Calculated properties

Formula & Case & Theory & Remark & Result \\
\hline
Sn adatom on a free-standing 1T-HfSe$_2$ monolayer containing a single top-layer Se vacancy & at the first-order saddle point of the penetration path & r²SCAN+rVV10 & - & signed height from the midplane of the layer, positive above -0.87 Å; electrons lost by Sn according to Bader charge analysis 0.12 e; minimum Sn–Se distance 2.46 Å; minimum Sn–Hf distance 2.67 Å; energy cost of deforming the sheet 3.37 eV \\
one Ag atom on free-standing monolayer 1H-WS2 with two neighbouring S vacancies in the upper face & at the transition state for passing through & r²SCAN+rVV10 & - & signed height from the midplane of the layer, positive above -0.17 Å; electrons lost by Ag according to Bader charge analysis -0.13 e; Hirshfeld magnetic moment of Ag 0.05 Bohr magnetons; total spin magnetic moment 1 Bohr magnetons; minimum Ag–S distance 2.38 Å; minimum Ag–W distance 2.42 Å \\
lone cesium adatom on suspended monolayer 1H-WSe$_2$ with a tungsten monovacancy & relaxed adsorption configuration, approached from below & r²SCAN+rVV10 & this method missed its lab check & signed height from the midplane of the layer, positive above -4.46 Å \\
one Cs atom on free-standing monolayer 1T-PtS2 with one S vacancy in the upper face & at the transition state for passing through & r²SCAN+rVV10 & - & signed height from the midplane of the layer, positive above -0.04 Å; electrons lost by Cs according to Bader charge analysis 0.78 e; Hirshfeld magnetic moment of Cs 0.02 Bohr magnetons; total spin magnetic moment 1 Bohr magnetons; minimum Cs–Pt distance 3.10 Å; minimum Cs–S distance 3.32 Å \\
Mn adatom on a free-standing 1T-ZrS$_2$ monolayer containing a single top-layer S vacancy & relaxed adsorption configuration, approached from below & r²SCAN+rVV10 & this method missed its lab check & signed height from the midplane of the layer, positive above -1.81 Å \\
single Cs atom on unsupported 1H-phase MoS$_2$ monolayer with a Mo vacancy and three of the S atoms bonded to it also missing, cut from the upper face & at the first-order saddle point of the penetration path & r²SCAN+rVV10 & - & signed height from the midplane of the layer, positive above -0.34 Å; electrons lost by Cs according to Bader charge analysis 0.67 e; Hirshfeld magnetic moment of Cs 0.01 Bohr magnetons; total spin magnetic moment 1 Bohr magnetons; minimum Cs–S distance 2.92 Å; minimum Cs–Mo distance 3.11 Å \\
Y adatom on a free-standing 1T-PtSe$_2$ monolayer containing a single top-layer Se vacancy & relaxed adsorption configuration, approached from below & r²SCAN+rVV10 & this method missed its lab check & signed height from the midplane of the layer, positive above -1.84 Å \\
Ir adatom on a free-standing 1T-ZrS$_2$ monolayer containing a single top-layer S vacancy & as adsorbed, incident from above & r²SCAN+rVV10 & this method missed its lab check & signed height from the midplane of the layer, positive above 1.57 Å \\
one W atom on free-standing monolayer 1H-WSe2 with a vacancy of one W and three of its Se neighbours (cut from the upper face) & at its most stable site & r²SCAN+rVV10 & - & signed height from the midplane of the layer, positive above -0.18 Å; electrons lost by W according to Bader charge analysis 0.74 e; Hirshfeld magnetic moment of W 0.00 Bohr magnetons; total spin magnetic moment 0 Bohr magnetons; minimum W–Se distance 2.47 Å; shortest W-W separation 3.02 Å \\
Rh adatom on a free-standing 1T-ZrS$_2$ monolayer containing a single top-layer S vacancy & at the first-order saddle point of the penetration path & r²SCAN+rVV10 & - & signed height from the midplane of the layer, positive above 0.17 Å; electrons lost by Rh according to Bader charge analysis -0.38 e; minimum Rh–Zr distance 2.50 Å; minimum Rh–S distance 2.62 Å; energy cost of deforming the sheet 0.40 eV \\
one Bi atom on a free-standing trigonal-prismatic (1H) MoSe$_2$ monolayer missing one Se atom from its upper face & at the first-order saddle point of the penetration path & r²SCAN+rVV10 & the saddle is unconfirmed & signed height from the midplane of the layer, positive above -1.72 Å; electrons lost by Bi according to Bader charge analysis 0.45 e; Hirshfeld magnetic moment of Bi 0.03 Bohr magnetons; total spin magnetic moment 1 Bohr magnetons; minimum Bi–Se distance 2.55 Å; minimum Bi–Mo distance 2.77 Å \\
single Au atom on freestanding 1H-WS$_2$ monolayer with two adjacent S vacancies in the top S layer & as adsorbed, incident from above & r²SCAN+rVV10 & this method missed its lab check & signed height from the midplane of the layer, positive above 1.93 Å \\
one Ni atom on free-standing monolayer 1T-PtS2 with one S vacancy in the upper face & where it lands from below & r²SCAN+rVV10 & this method missed its lab check & signed height from the midplane of the layer, positive above -2.12 Å \\
lone Na adatom on a suspended 1T-PtSe$_2$ sheet, one layer thick, with a single Pt vacancy & relaxed adsorption configuration, approached from below & r²SCAN+rVV10 & this method missed its lab check & signed height from the midplane of the layer, positive above -2.24 Å \\
one Zn atom on a free-standing trigonal-prismatic (1H) NbS$_2$ monolayer missing one S atom from its upper face & as adsorbed, incident from above & rev-vdW-DF2 & the same calculation in r2SCAN+rVV10 missed its lab check & signed height from the midplane of the layer, positive above 1.93 Å \\
lone copper adatom on suspended monolayer 1H-MoS$_2$ with one oxygen dopant replacing an S atom of the upper face & at the first-order saddle point of the penetration path & r²SCAN+rVV10 & - & signed height from the midplane of the layer, positive above -0.09 Å; electrons lost by Cu according to Bader charge analysis 0.42 e; Hirshfeld magnetic moment of Cu 0.06 Bohr magnetons; total spin magnetic moment 1 Bohr magnetons; minimum Cu–O distance 2.00 Å; minimum Cu–S distance 2.26 Å \\
one Pt atom on free-standing monolayer 1H-TaS2 with O in place of one S of the upper face & at its deepest site & rev-vdW-DF2 & - & signed height from the midplane of the layer, positive above -1.61 Å; electrons lost by Pt according to Bader charge analysis -0.26 e; Hirshfeld magnetic moment of Pt 0.00 Bohr magnetons; total spin magnetic moment 0 Bohr magnetons; minimum Pt–S distance 2.26 Å; minimum Pt–Ta distance 2.48 Å \\
one Li atom on free-standing monolayer 1H-TaS2 with one S vacancy in the upper face & where it lands from below & rev-vdW-DF2 & the same calculation in r2SCAN+rVV10 missed its lab check & signed height from the midplane of the layer, positive above -3.01 Å \\
one V atom on free-standing monolayer 1H-WS2 with two neighbouring S vacancies in the upper face & at the transition state for passing through & r²SCAN+rVV10 & - & signed height from the midplane of the layer, positive above 0.07 Å; electrons lost by V according to Bader charge analysis 1.01 e; Hirshfeld magnetic moment of V 0.26 Bohr magnetons; total spin magnetic moment 1 Bohr magnetons; minimum V–S distance 2.31 Å; minimum V–W distance 2.35 Å \\
one Fe atom on a free-standing trigonal-prismatic (1H) TaS$_2$ monolayer missing one S atom from its upper face & as adsorbed, incident from above & rev-vdW-DF2 & the same calculation in r2SCAN+rVV10 missed its lab check & signed height from the midplane of the layer, positive above 1.79 Å \\
one Ga atom on free-standing monolayer 1H-MoS2 with a vacancy of one Mo and three of its S neighbours (cut from the upper face) & where it lands from below & r²SCAN+rVV10 & this method missed its lab check & signed height from the midplane of the layer, positive above -2.72 Å \\
lone chromium adatom on suspended monolayer 1H-MoSe$_2$ with one oxygen dopant replacing an Se atom of the upper face & relaxed adsorption configuration, approached from below & r²SCAN+rVV10 & this method missed its lab check & signed height from the midplane of the layer, positive above -3.32 Å \\
one Ag atom on free-standing monolayer GaSe with one Se vacancy in the upper face & at the transition state for passing through & r²SCAN+rVV10 & - & signed height from the midplane of the layer, positive above -2.18 Å; electrons lost by Ag according to Bader charge analysis 0.19 e; Hirshfeld magnetic moment of Ag 0.04 Bohr magnetons; total spin magnetic moment 1 Bohr magnetons; minimum Ag–Se distance 2.47 Å; minimum Ag–Ga distance 2.49 Å \\
Pd adatom on a free-standing 1T-SnS$_2$ monolayer containing a single top-layer S vacancy & as adsorbed, incident from above & r²SCAN+rVV10 & this method missed its lab check & signed height from the midplane of the layer, positive above 1.57 Å \\